Computed values

Formula & Space group & System & Theory & min. optical phonon freq. at Γ (imag. as negative) [cm-1] \\
\hline
K2Cd & P6/mmm & - & MACE-MPA-0 (machine-learned potential) & -41.78 \\
tetragonal NbMo$_{8}$ & I4/mmm, tetragonal & - & PET-OMat-S (machine-learned potential) & 135.6 \\
Rb3Nb2S11 & C2/c & - & PET-OMAD-S (machine-learned potential) & 22.31 \\
monoclinic ordered Mg$_{0.4}$Cd$_{0.6}$Se$_{0.2}$Te$_{0.8}$ & Cm, monoclinic & - & PET-MAD-S 1.6 (machine-learned potential) & 30.54 \\
monoclinic MnCoPt$_{2}$Ni$_{2}$ & P2/m, monoclinic & - & r²SCAN & 53.27 \\
Sr2SBr2 & R-3m & - & rev-vdW-DF2 & 56.78 \\
triclinic C$_{18}$H$_{10}$F$_{3}$NO$_{6}$S$_{4}$ & P-1, triclinic & external pressure of 2 GPa & rVV10 & 17.56 \\
MnRh2In & P4/mmm & -1% biaxial strain in the (001) plane & r²SCAN & 140.3 \\
trigonal ordered ScSb$_{0.5}$As$_{0.25}$P$_{0.25}$ & P-3m1, trigonal & - & SevenNet-0 (machine-learned potential) & 56.12 \\
Sc2Rh4ZnGe & R-3m & - & PET-OMat-S (machine-learned potential) & 108.5 \\
cubic PtCo$_{3}$ & Pm-3m, cubic & same cell size and shape as PtCu$_{3}$ & PBEsol & 91.15 \\
orthorhombic Na$_{2}$MgI$_{4}$ & Cmmm, orthorhombic & - & PET-OMAD-S+D3(BJ) (machine-learned potential) & 39.27 \\